Compound  Space group  System  Theory  Remark  Result
MoCl<sub>5</sub> on an amorphous Al<sub>2</sub>O<sub>3</sub> film surface with [OH] = 7.2 nm⁻²  -  intact molecule, surface coverage 0.90 nm^-2  rev-vdW-DF2//r2SCAN+rVV10  not checked against measurements; one small patch, and a learned potential made the glass; the surface is metastable, as it has a lower form  electronic adsorption energy ΔE<sub>ads</sub>, exothermic negative -1.71 eV
vacuum-separated Hf<sub>0.5</sub>Zr<sub>0.5</sub>O<sub>2</sub> (010) slab containing 6 cation layers and constructed from the monoclinic structure (space group P21/c)  -  Hf and Zr ordered in alternating planes, 1 × (O → NH) per face per 27 Å² surface cell  HSE06 on r2SCAN+rVV10 geometries  not checked against measurements; sensitive to the arrangement of H; the k-mesh can miss a band edge  χ (bulk CBM, two-surface average) 2.41 eV
HfO<sub>2</sub> (Pca2₁) doped with Si at 6.25% of the cation sublattice  -  0 GPa, one Hf<sub>30</sub>Si<sub>2</sub>O<sub>64</sub> quasirandom supercell, spatially uniform +P to −P switching, tetragonal pathway  LDA  not checked against measurements; the tetragonal structure is distorted  polarization switching barrier 39.9 meV per formula unit; energy of the switched state relative to the initial state, with the dopant sites unchanged 11.3 meV per formula unit; ½ΔP on switching, c-axis component 47.1 μC/cm2
amorphous InGaZnO4 of low density (4.75 g/cm³)  -  Zn atom (bonded to 4 O at 1.95 to 2.02 Å), defect-free, quenched sample 6  LAK on r2SCAN geometries  such values missed their lab check; a learned potential made the glass  zinc-67 quadrupolar coupling C_Q -11.6 MHz
monoclinic HfO2  P21/c  As on Hf's site, charge -2, spin 1/2, about C1 symmetry, nucleus: Hf with 7 O at 1.96 to 2.27 Å, 3.29 Å from the atom with the most spin  PBEsol on HSE06 geometries  this charge is never the stable one  spin density integrated over the atom's Voronoi cell 0.005 electrons
(0001) surface of β-Si<sub>3</sub>N<sub>4</sub> with NH<sub>2</sub> and NH coverages of 6.0 and 6.0 nm⁻²  -  C atom (in C5H13O2Si; bonded to 2 H, C and Si) of the adsorbed product of the step N-H* + Si(nPr)(OMe)3 → N-Si(nPr)(OMe)2* + MeOH, surface coverage 0.67 nm⁻²  HSE06 ΔSCF on r2SCAN+rVV10 geometries  its lab check passed, but had no case like this; the product may have lower forms  C 1s BE (vs. E<sub>vac</sub> of the adsorbate-free surface, one-point calibration to experiment) 288.53 eV
gaseous [LiH]2  -  name: lithium hydride dimer  CCSD(T)//ωB97X-D3(BJ)  not checked against measurements  vertical ionization potential 8.42 eV; IE_ad 7.13 eV
amorphous In-Ga-Zn-O (In:Ga:Zn = 3:1:1)  -  In atom (bonded to 5 O at 2.06 to 2.35 Å), pristine structure from quench run 4  LAK on r2SCAN geometries  such values missed their lab check, which had only other elements; a learned potential made the glass  QCC C_Q for In-115 -283 MHz
InN  P6<sub>3</sub>mc, No. 186  Te on N's site at the I2 stacking fault on (0001), charge state +1  HSE06 on r2SCAN geometries  not checked against measurements  dopant segregation energy at the site closest to the fault plane, taken from the side of the polar fault with the lower dopant energy, negative values meaning segregation is favored -0.109 eV
fluorosilicate glass (SiOF) with 7% F (modelled as Si36F8O68)  -  one NO molecule, at one cell's bottleneck, in a ring of 11 Si and 11 O atoms, centred 2.02 Å from the nearest atom of the undisturbed glass, closest contact O to F 2.61 Å  r2SCAN+rVV10  the glass is a bond-switching model; the search can miss sites where the gas takes an electron or reacts  diffusion jump length λ 3.4 Å; largest net host-atom displacement for the hop across the barrier 0.8 Å; hopping barrier for that one jump from its shallower minimum, using coarser settings 0.07 eV; diffusion barrier of that individual hop from its more stable site, with coarser settings 0.38 eV
reaction Ru(C2H5)Cp(CO)2* → Ru(cyclo[CCHCHCHCH])(C2H5)(CO)2* + H* on Ru(0001) precovered with 5.0 C2H5 per nm²  -  slab cell with a surface area of 1.59 nm²  harmonic transition-state theory on r2SCAN+rVV10//rev-vdW-DF2  the same calculation in rev-vdW-DF2 missed its lab check on clean surfaces' barriers; the layer rearranges into a higher form than its reference, and a lower one may exist; the search may have missed a lower arrangement of the layer; may be too fast, as any rise to the separated fragments isn't counted  lg(k<sub>fwd</sub>/s⁻¹) at 200 °C 9.9; lg(k<sub>fwd</sub>/s⁻¹) at 300 °C 10.5; lg(k<sub>fwd</sub>/s⁻¹) at 400 °C 10.9; base-10 logarithm of the reaction probability per incident gas molecule at 300 °C, if not blocked by the layer 0.0
α-PdCl<sub>2</sub>(110)  -  reaction Pd(NH3)* + NH3(g) → Pd(NH3)2* at a top Pd atom (originally bonded to 4 Cl), 1.55 nm² slab cell  r2SCAN+rVV10  not checked against measurements  ΔE<sub>uptake</sub> of the ligand -1.25 eV
SiBr2I adsorbed on Si-terminated TiSi(210) (axes b < c < a)  -  -  rev-vdW-DF2  some starts fell apart, so it may be short-lived  shortest Si–Ti bond length between adsorbate and surface 2.50 Å; shortest Br–Ti bond length between adsorbate and surface 2.64 Å; shortest I–Ti bond length between adsorbate and surface 2.88 Å; longest intra-adsorbate Br-Si bond length 2.48 Å; adsorbate Si–I bond length 2.73 Å
SiC (4H polytype, (0001) face, H-covered)  -  reaction NH2(g) + H* → NH3(g) (abstraction by a radical) at a surface Si atom, A<sub>cell</sub> = 0.98 nm²  transition-state theory on HSE06-D3(BJ)//r2SCAN+rVV10 with a CCSD(T) cluster correction  r2SCAN+rVV10 missed its lab check on barriers  decadic logarithm of the rate of passage over the barrier (s⁻¹ per empty site) starting from gas at 1 Torr and 1100 °C 3.7; decadic logarithm of the rate of passage over the barrier (s⁻¹ per empty site) starting from gas at 1 Torr and 1350 °C 3.9; decadic logarithm of the rate of passage over the barrier (s⁻¹ per empty site) starting from gas at 1 Torr and 1600 °C 4.0
gas-phase dissociative ionization e⁻ + MoCp(OMe) → Mo(OMe)⁺ + Cp + 2 e⁻  -  -  r2SCAN-D4//ωB97X-D3(BJ)  not checked against measurements  thermodynamic threshold (T = 0 K) 11.05 eV
α-cristobalite SiO2(101) with 4.9 single silanols per nm²  -  etch step (*O)2TiF2 + HF(g) → (*O)TiF3 + *OH (HF breaking the Ti-O back bond; once the site has reacted with 1 HF; Ti in place of the reacting Si atom; the site also has a dative bond to *OH), 1.63 nm² cell  transition-state theory on HSE06-D3(BJ)//r2SCAN+rVV10 with a ωB97M-V cluster correction  r2SCAN+rVV10 missed its lab check on barriers  log base 10 of the number of barrier crossings per second per open site from the gas at 250 °C and 1 Torr 2.8; log base 10 of the number of barrier crossings per second per open site from the gas at 600 °C and 1 Torr 2.7; base-10 logarithm of the first-order rate constant in s⁻¹ for reaction of the adsorbed reactant at 25 °C 3.0; base-10 logarithm of the first-order rate constant in s⁻¹ for reaction of the adsorbed reactant at 250 °C 7.1; base-10 logarithm of the first-order rate constant in s⁻¹ for reaction of the adsorbed reactant at 600 °C 9.3